DFT results

compound & symmetry & theory & calculated band gap [eV] \\
\hline
B4InPSb4 & I-4 & DFT-HSE06 & 1.27 \\